α-quartz silicon(IV) oxide (P3221), potassium interstitial paired with substitutional carbon on the oxygen site, defect charge +1, C1 point symmetry by PBEsol at r2SCAN's lattice => average distance between the defect C atom and 2 neighboring Si atoms 1.824 Å
diamond cubic elemental silicon, carbon interstitial paired with substitutional aluminum, defect charge 0, point group C2v by PBEsol at r2SCAN's lattice => average C–Si bond length (2 bonds of the defect C, 64-site supercell, single k-point) 1.807 Å, defect bond length d_Al-C from a single-k-point calculation in the 64-site supercell 1.890 Å